YCu3Al2 [#65] | r2SCAN+SOC | density of states within about 0.4 eV of the Fermi level 0.374 states/eV per atom
La6YS8 [#139], neutral La vacancy (V(La)), calculated in a cell of 30 atoms | BEEF-vdW (remark: doubtful) | density of states within about 0.4 eV of the Fermi level 0.490 states/eV per atom
Co2Cu2Al3 [I4mm], neutral Co-on-Cu antisite (next to 5 Al, 5 Co and 4 Cu), 35-atom cell | r2SCAN | density of states within about 0.4 eV of the Fermi level 0.478 states/eV per atom | spin polarisation near the Fermi level -24.59 % | net spin moment of the cell 8.441 μB | largest spin moment on one atom 1.638 μB
Pt2S3 [#12], B-on-S substitution (B(S)) (site 3 of 3), substitution level 1/18 | GAM | density of states within about 0.4 eV of the Fermi level 0.206 states/eV per atom
Mn2ZnO6 [#162], neutral Mn vacancy (V(Mn)), calculated in a cell of 27 atoms | HSE06 | density of states within about 0.4 eV of the Fermi level 0.108 states/eV per atom | spin polarisation near the Fermi level 99.99 % | net spin moment of the cell 5 μB | largest spin moment on one atom 2.664 μB
MgTiCu4In2 [#123] | HISS | density of states within about 0.4 eV of the Fermi level 0.266 states/eV per atom
PdAg5 [#65] | optB88-vdW | density of states within about 0.4 eV of the Fermi level 0.274 states/eV per atom
WMo [Amm2], neutral Mo-on-W antisite (site 3 of 3), 36-atom cell | r2SCAN | density of states within about 0.4 eV of the Fermi level 0.549 states/eV per atom
La2FeIr3P4 [#115] | r2SCAN | density of states within about 0.4 eV of the Fermi level 0.458 states/eV per atom
Sn5Ge11 [#8], In-on-Sn substitution (In(Sn)) (site 1 of 5), substitution level 1/15 | PBEsol | density of states within about 0.4 eV of the Fermi level 0.108 states/eV per atom
MoPtNi4 [#216], neutral Mo-on-Ni antisite (Mo(Ni)), calculated in a cell of 24 atoms | rev-vdW-DF2 | density of states within about 0.4 eV of the Fermi level 0.978 states/eV per atom
BaSrPt2Pb6 [Amm2] | LDA | density of states within about 0.4 eV of the Fermi level 0.405 states/eV per atom